When BaCaAg2TeSF2 (space group Imm2) is calculated with PBEsol+D3(BJ) (remark: doubtful: it includes the strain energy of another functional's geometry), the energy of mixing ΔE_mix (reference states: BaCaAg2Te2F2 and BaCaAg2S2F2, both in space group P4mm) is 28.68 meV per atom.
We ran PBEsol+D3(BJ) on Ag4Ca2Ba2Te3SF4 (space group I4mm) (remark: doubtful: it includes the strain energy of another functional's geometry) and found that its energy of mixing ΔE_mix (reference states: BaCaAg2Te2F2 and BaCaAg2S2F2, both in space group P4mm) is 22.85 meV per atom.